With r2SCAN+D3(BJ), we obtain for WNbZrSnS$_{8}$ in P$\bar{1}$, #2 a mean atomic volume of 21.8 Å³/atom.
With DFT-PBEsol, we obtain for In$_{2}$GaAsBi$_{2}$ in Cm, #8 a lowest optical phonon frequency at Γ (imaginary shown as negative) of 26.45 cm⁻¹.
Calculations on CaPbScIn in F$\bar{4}$3m, #216 with DFT-r2SCAN yield a ΔE$_{f}$ of -0.46 eV atom⁻¹.
With r2SCAN+SOC, we obtain for Ag$_{2}$PtF$_{6}$ in R$\bar{3}$, #148 (+0.75% shear deformation between [1$\bar{1}$00] and [0001]) an E$_{strain}$ of 0.026 meV per atom and a τ of 0.076 GPa.
Calculations on KGaSe$_{2}$ in C2/c, #15 (biaxial ε$_{∥}$ = +0.8%, (001) plane) with DFT-PBEsol yield a static dielectric constant ε$_{0}$ of 8.8.
With PET-OMAD-S (machine-learned potential), we obtain for Sc$_{2}$InN$_{3}$ in Pmmm, #47 a ΔE$_{f}$ of -1.30 eV atom⁻¹.
With DFT-PBEsol, we obtain for Rb$_{2}$SCl$_{6}$ in Fm$\bar{3}$m, #225 a CBM effective mass of 0.53 m0.
Calculations on BaCaN$_{4}$ in C2, #5 (biaxial ε$_{∥}$ = -3%, (001) plane) with r2SCAN+D3(BJ) yield a near-Fermi-level density of states (DOS, window half-width ≈ 0.2 eV) of 0.455 states/eV per atom.
Calculations on TaS in P$\bar{6}$m2, #187 with DFT-HSE06 (remark: doubtful: it includes the strain energy of another functional's geometry) yield a ΔE$_{f}$ of -0.78 eV atom⁻¹.
With DFT-HSE06, we obtain for In$_{3}$Au$_{4}$Zn in P4/mmm, #123 (using the Mg$_{3}$Au$_{4}$Zn cell parameters) a near-Fermi-level density of states (DOS, window half-width ≈ 0.2 eV) of 0.272 states/eV per atom.
Calculations on In$_{4}$Ga$_{3}$P$_{3}$As$_{4}$ in R3m, #160 (-3% strain applied along the [0001] axis) with PET-OMat-S (machine-learned potential) (remark: without LO-TO splitting) yield a top zone-centre optical mode of 351 cm⁻¹.
With DFT-HSE06, we obtain for SnTaGe2 in P3m1 a mean atomic volume of 23.5 Å³/atom.